First-principles data

Task: estimate the r²SCAN+rVV10//rev-vdW-DF2 result for the reaction HCl* + O* → OH* + Cl* on Si-terminated CoSi2(111) (remark: not checked against measurements).
Answer: surface reaction energy ΔE, each adsorbate in its own cell -1.58 eV

Q: What does rev-vdW-DF2//r²SCAN+rVV10 give for the reaction [C2H3O2]* + AlMe3 → Me* + [C2H3O2]AlMe2 (AlMe3 = trimethylaluminium) at a full inhibitor layer of acetic acid (bound by AcOH + OH* → C2H3O2* + H2O; 3.4 per nm²) on a-SiO2 with a surface OH coverage of 4.1 per nm² (in-plane cell area 1.45 nm²) (remark: not checked against measurements; one patch of a glass that a learned potential made; the slab has a lower form)?
A: The reaction energy before product desorption, relative to the separated reactants is -1.82 eV and the reaction energy from the separated reactants to the separated products is -1.18 eV.

Task: estimate the RPBE//rev-vdW-DF2 result for the reaction Al(N(CH3)2)* → Al* + N(CH3)2* on Al/Ni-terminated NiAl(110) precovered with 6.4 O per nm² (slab cell with a surface area of 0.94 nm²) (remark: this method puts whole depositions too far uphill; the search may have missed a lower arrangement of the layer).
Answer: surface reaction energy ΔE, each adsorbate in its own cell 1.25 eV

Task: estimate the r²SCAN+rVV10 result for the reaction HfCl4 → HfCl3* + Cl* at a full inhibitor layer of diethyl sulfide (bound by Et2S → C2H5S* + C2H5*; 2.5 per nm²), less one molecule per cell, on bare Ru(0001) surface (in-plane cell area 1.57 nm²) (remark: not checked against measurements).
Answer: reaction energy before product desorption, relative to the separated reactants -3.00 eV

Q: What does RPBE//rev-vdW-DF2 give for *(CH3)3CNH2 → *CH3C(CH2)(CH3)NH2 + *H over Cu(111) (remark: not checked against measurements)?
A: The surface reaction energy ΔE, each adsorbate in its own cell is 1.10 eV.

Task: estimate the RPBE//rev-vdW-DF2 result for Ta(NH3)I2(ads) → TaI2(ads) + NH3(ads) on ε-TaN(10-11) (N termination) (remark: this method puts whole depositions too far uphill).
Answer: surface reaction energy ΔE, each adsorbate in its own cell -0.14 eV

Q: What does optB88-vdW//rev-vdW-DF2 give for TaBr5* + Si* → TaBr4* + SiBr* on Si-terminated TaSi2(10-12) (remark: this method puts whole depositions too far uphill)?
A: The surface reaction energy ΔE, each adsorbate in its own cell is -0.56 eV.

Task: estimate the r²SCAN+rVV10 result for the reaction OMe* + H* → MeOH (ligand's removal by adsorbed hydrogen; following MeOH → OMe* + H*) on bare Ir(111) surface (in-plane supercell area 1.02 nm²) (remark: not checked against measurements).
Answer: ΔE_rxn (separated products) 0.50 eV, energy of reaction to the adsorbed products (desorption not included) -0.34 eV and energy required to desorb the gaseous product 0.84 eV

Q: What does r²SCAN+rVV10 give for the reaction [C2H5O]* + HfCp(NMe2)3 → NMe2* + [C2H5O]Hf(C5H5)(NMe2)2 (HfCp(NMe2)3 = (cyclopentadienyl)tris(dimethylamido)hafnium) at a full inhibitor layer of ethanol (bound by EtOH + OH* → C2H5O* + H2O; 5.9 per nm²), less one molecule per cell, on a-HfO2 with a surface OH coverage of 6.7 per nm² (in-plane cell area 1.19 nm²) (remark: not checked against measurements; in the adsorbed product the ligand only bridges to the surface; one patch of a glass that a learned potential made)?
A: The reaction energy before product desorption, relative to the separated reactants is 1.47 eV.

Task: estimate the r²SCAN+rVV10//rev-vdW-DF2 result for *CH2C(O)CHCHCH → *CH2C(O)CHCCH + *H over Mo(110) (remark: not checked against measurements).
Answer: surface reaction energy ΔE, each adsorbate in its own cell -0.49 eV

Q: What does optB88-vdW//rev-vdW-DF2 give for the reaction SiCl3N(C(CH3)(NCH3))(CH3)* → Me-amd* + SiCl3* on Ni/Si-terminated NiSi(111) (Me-amd: N,N'-dimethylacetamidinate) (remark: not checked against measurements; a lower, chelated state may have been missed)?
A: The surface reaction energy ΔE, each adsorbate in its own cell is -1.38 eV.

Task: estimate the RPBE//rev-vdW-DF2 result for the formation of surface-bound C6H6 and O from adsorbed cyclo[CH(O)CHCHCHCHCH] on Rh(211) (remark: not checked against measurements).
Answer: surface reaction energy ΔE, each adsorbate in its own cell -1.25 eV

Task: estimate the optB88-vdW//rev-vdW-DF2 result for the CH3C + O → CH2C + OH reaction with all species adsorbed on Co(0001) (remark: not checked against measurements).
Answer: surface reaction energy ΔE, each adsorbate in its own cell 0.50 eV

Q: What does rev-vdW-DF2//r²SCAN+rVV10 give for the reaction Mo(NMe2)4 → C8H23MoN4* + H* (by C-H scission; Mo(NMe2)4 = tetrakis(dimethylamido)molybdenum) at a full inhibitor layer of acetic acid (bound by AcOH → C2H3O2* + ½ H2; 7.4 per nm²), less one molecule per cell, on bare W(110) (1.48 nm² cell) (remark: not checked against measurements; a product has no bond to the surface, and might desorb; the inhibitors move aside, over an unknown barrier)?
A: The reaction energy before product desorption, relative to the separated reactants is 0.58 eV.

Task: estimate the RPBE//rev-vdW-DF2 result for *SiBrCl3 → *SiCl3 + *Br on t-WSi2(112) (tetragonal phase, Si-terminated) (remark: not checked against measurements).
Answer: surface reaction energy ΔE, each adsorbate in its own cell -1.52 eV

Task: estimate the r²SCAN on r²SCAN+rVV10 geometries result for the reaction La-O + H2O → La-OH + H-O of one molecule with one La-O bond in amorphous LaAlO3 (at one 2.48 Å bond picked as typical, with the attacked La bonded to 8 O, and the leaving O to 4 La at angles of 94°, 98° and 147° to the bond) (remark: the same calculation in r2SCAN+rVV10 missed its lab check on reaction energies; a learned potential made the glass; other bonds change too; the search is unsure in glasses with a metal; the attacked bond doesn't fully break).
Answer: reaction energy relative to the gas-phase molecule and the pristine glass (negative = exothermic) -0.20 eV